(-111)-oriented monoclinic ZrO2 after surface hydroxylation (4.5 × 10¹⁴ OH/cm² in bridging sites), C atom (in C11H19O2; bonded to O and 2 C; one of 2 alike) of reacted 2,2,6,6-tetramethyl-3,5-heptanedione (enol) (split into C11H19O2 (on Zr) and H (on O)), surface coverage 0.56 nm⁻² / r²SCAN+rVV10 (remark: other products may be lower) / bonded C–O distance 1.29 angstrom / shortest C–C bond length 1.39 angstrom / largest bond length d(C–C) 1.53 angstrom / Δz above the uppermost heavy atom of the adsorbate-free surface 2.1 angstrom
pristine (-111) facet of m-HfO2, C atom (bonded to O and Co, and to O of the surface) of intact adsorbed dicobalt hexacarbonyl tert-butylacetylene, surface coverage 0.76 nm⁻² / r²SCAN+rVV10 (remark: at best metastable, as a reacted form is lower) / bonded C–O distance 1.27 angstrom / bonded C–Co distance 1.92 angstrom / adsorbate–substrate bond distance d(C–O) 1.32 angstrom / Δz above the uppermost heavy atom of the adsorbate-free surface 1.3 angstrom